DFT results

F-43m ZnSe (110)/Pnma Sb2S3 (100) by r2SCAN+rVV10 with HSE06 band edges → valence band discontinuity ΔEv (positive if higher in the film) 0.572 eV, conduction band discontinuity ΔEc (positive if higher in the film) 1.13 eV
P21/m Bi2In4S9 (001) grown on F-43m ZnS (100), coincidence cell 2 by r2SCAN+rVV10 → ideal work of separation (W_sep) 0.705 J/m^2, smallest cross-interface atomic separation 2.30 Å, potential step due to the interface dipole -0.602 eV
P63/mmc MoTe2 (0001)/Pm-3m CsPbBr3 (100) by r2SCAN+rVV10 with HSE06 band edges → valence band discontinuity ΔEv (positive if higher in the film) -0.229 eV, conduction band discontinuity ΔEc (positive if higher in the film) -0.0422 eV
P63/mmc NiSb (0001) grown on I41/amd ScVO4 (101) by r2SCAN+rVV10 → smallest cross-interface atomic separation 1.87 Å, potential step due to the interface dipole 0.929 eV
Hf (0001)/1L MoS2 contact by r2SCAN+rVV10 with HSE06 band edges (remark: the sheet didn't stay whole; this method failed a lab check: a barrier's change between two contacts, against spectra) → n-type SBH 0.876 eV, p-type SBH 1.20 eV
In0.0625Ga0.9375As/GaAs0.9375P0.0625 on GaAs(001) by HSE06+SOC → conduction band discontinuity ΔEc (positive if higher in the second layer) 0.112 eV, valence band discontinuity ΔEv (positive if higher in the first layer) 0.0506 eV, theoretical band gap Eg of the first layer 1.19 eV, theoretical band gap Eg of the second layer 1.35 eV
P63/mmc Ti3Al (0001) grown on P6/mmm LaCu2 (0001) by r2SCAN+rVV10 → ideal work of separation (W_sep) 3.44 J/m^2, smallest cross-interface atomic separation 2.42 Å, ΔΦ (film relative to the substrate) 0.0497 eV
R-3m BaNiF6 (11-20) grown on R-3m LaSb5O12 (10-11) by r2SCAN+rVV10 → ideal work of separation (W_sep) 0.654 J/m^2, smallest cross-interface atomic separation 1.85 Å, potential step due to the interface dipole 0.980 eV